## MoO9W2 [Cmmm], +3.6% biaxial strain in the (001) plane, other dimensions held
HSE06@PBE results
calculated smallest direct gap: 2.308 eV